Crystal & Symmetry & Method & Result \\
\hline
Cs3RbMo2O8 & #164 & r²SCAN & hole effective mass in the ab plane 25 m0; hole effective mass along the c axis 12 m0 \\
BiIn2CrO6 & R3 & r²SCAN+U & hole effective mass in the ab plane 8.2 m0; hole effective mass along the c axis 3.7 m0 \\
Na4GeS4 & #114 & r²SCAN & hole effective mass in the ab plane 1.4 m0; hole effective mass along the c axis 2.2 m0 \\
LiAgIn2Te4 & #121 & r²SCAN+rVV10 & hole effective mass in the ab plane 0.50 m0; hole effective mass along the c axis 0.67 m0 \\
PrSmBr5 & #11 & r²SCAN+rVV10 & effective hole mass parallel to b 3.7 m0; hole effective mass along [101] 14 m0 \\
BaSrAmSbO6 & P-1 & r²SCAN & hole effective mass at 29° from [1−11] 2.6 m0; hole effective mass at 6° from [111] 3.7 m0; hole effective mass at 15° from [10−1] 6.7 m0 \\
Sr2YAgSe4 & P2/m & r²SCAN+rVV10 & effective hole mass parallel to b 0.30 m0; hole effective mass along [101] 0.67 m0; hole effective mass at 2° from [10−1] 4.1 m0 \\
Sr3LaCo2Ta2O12 & #6 & r²SCAN+U & hole effective mass along [100] 3.0 m0; effective hole mass parallel to b 3.1 m0 \\
C6H5CuN4O2S & #14 & r²SCAN+rVV10 & hole effective mass along [100] 2.4 m0 \\
CuGaTeSe & I212121 & r²SCAN+rVV10 & hole effective mass along the c axis 0.55 m0; hole effective mass along [100] 0.56 m0; effective hole mass parallel to b 0.57 m0 \\
wadeite-type Rb2SnSi3O9 & - & r²SCAN & hole effective mass in the ab plane 4.0 m0; hole effective mass along the c axis 2.3 m0 \\
Tl2PtNp3O12 & #166 & r²SCAN & hole effective mass in the ab plane 1.8 m0; hole effective mass along the c axis 3.1 m0 \\
Nd3Si2S8I & #15 & r²SCAN & valence-band hole effective mass at an angle of 14° to the reciprocal axis a* 0.70 m0; m* of holes at 14° from the c-axis 2.9 m0; effective hole mass parallel to b 3.1 m0 \\
CsK3Tl2Cl6 & C2/m & r²SCAN+rVV10 & hole effective mass at 24° from [10−1] 2.0 m0; hole effective mass at 18° from [101] 5.4 m0; effective hole mass parallel to b 6.1 m0 \\
BiNpBr6 & #12 & r²SCAN+rVV10 & hole effective mass along [10−1] 0.61 m0; hole effective mass along [101] 16 m0; effective hole mass parallel to b 48 m0 \\
NbSeSCl2 & P-1 & r²SCAN+rVV10 & m* of holes at 3° from the c-axis 1.2 m0; hole effective mass at 24° from the normal to the ac plane 4.8 m0; effective mass of holes normal to the (100) plane 11 m0 \\
Rb3Y3TiSe8 & #166 & r²SCAN+rVV10 & hole effective mass in the ab plane 0.47 m0; hole effective mass along the c axis 8.6 m0 \\
Ca4SbAsO & #107 & r²SCAN & hole effective mass in the ab plane 0.33 m0; hole effective mass along the c axis 1.6 m0 \\
TbErCl6 & C2 & r²SCAN+rVV10 & hole effective mass at 2° from the normal to the ab plane 0.89 m0; m_h* (2° from a) 4.5 m0; effective hole mass parallel to b 5.2 m0 \\
Ba3Se4I2 & #15 & r²SCAN+rVV10 & hole effective mass at 15° from the normal to the ab plane 0.56 m0; m_h* (15° from a) 2.3 m0; effective hole mass parallel to b 3.6 m0 \\
FeSb2O3Br2 & #2 & r²SCAN+U+rVV10 & valence-band hole effective mass at an angle of 27° to the reciprocal axis a* 6.5 m0; m* of holes at 17° from the c-axis 9.1 m0 \\
CsBa2VCl8 & #10 & r²SCAN+U+rVV10 & effective hole mass parallel to b 4.5 m0; valence-band hole effective mass at an angle of 11° to the reciprocal axis a* 18 m0; m* of holes at 11° from the c-axis 32 m0 \\
Co(IO3)2·4H2O & #14 & r²SCAN+rVV10 & hole effective mass along [100] 38 m0; effective hole mass parallel to b 43 m0; hole effective mass m_h* normal to the (001) plane 48 m0 \\
SbOF & #11 & r²SCAN+rVV10 & hole effective mass at 15° from [101] 0.55 m0; effective hole mass parallel to b 0.83 m0; hole effective mass at 7° from [10−1] 4.9 m0 \\